DFT results

Calculations on the (11-20) surface of Ru2BiO6 (space group P-31m) (7.8 Å film) with r2SCAN yield a work function of 5.39 eV.

Calculations on the (001) surface of HfPtPd2 (space group Cmcm) (4.6 Å film) with PBEsol yield a work function of 4.97 eV.

With HSE06, we obtain for the cubic YPtPdIn(110) surface (space group #216) (9.5-Å-thick slab) a work function of 3.55 eV.

Calculations on the tetragonal ScHf4Zn5(110) surface (space group #123) (6.9-Å-thick slab) with PBEsol yield a work function of 4.24 eV.

With PBEsol, we obtain for the tetragonal Fe4Zn3(101) surface (space group #139) (8.6-Å-thick slab) a work function of 4.04 eV.

Calculations on an isolated sheet of GaAl3N3Sb with HSE06 (remark: doubtful) yield a work function of 4.60 eV.

Calculations on the orthorhombic Pt2PdB(100) surface (space group #63) (8.4-Å-thick slab) with r2SCAN (remark: doubtful: the cell, or its vacuum, may be too small for this result) yield a work function of 5.16 eV.

Calculations on a (100) slab of Ta8Pd (~10 Å thick, outermost Ta replaced by V) with PBEsol yield a work function of 3.69 eV.

Calculations on the hexagonal Ti2Ge(11-20) surface (space group #194) (13.4-Å-thick slab) with LDA yield a work function of 4.37 eV.

With AM05, we obtain for the orthorhombic Zr2ZnC(001) surface (space group #63) (4.5-Å-thick slab) a work function of 2.97 eV.

Calculations on the tetragonal AgCu(101) surface (space group #129) (8.3-Å-thick slab) with optPBE-vdW yield a work function of 4.55 eV.

Calculations on the tetragonal Ti2Pt2Pd(100) surface (space group #127) (7.3-Å-thick slab) with PBEsol yield a work function of 4.44 eV.